DFT results

interstitial F in amorphous In-Ga oxide (In:Ga = 3:1), at a site where it rests at charge -1 as a fluoride ion, with F bonded to In at 2.06 Å, In at 2.17 Å, Fermi level at the conduction band minimum, against ½F2 | DD-PBE0 (remark: a learned potential made the glass; not checked against measurements; one site in one model; includes a lasting rearrangement of the glass) | formation energy (charge -1): -3.23 eV
oxygen interstitial (O_i) in amorphous In-Zn oxide with In:Zn = 5:1, mean over 4 sites with 3 In + 1 Zn around the defect's anion, Fermi level at the conduction band minimum, against ½O2 | HSE06 hybrid DFT (remark: a learned potential made the glass; not checked against measurements, and a related check on crystals missed) | formation energy (charge -2): -0.29 eV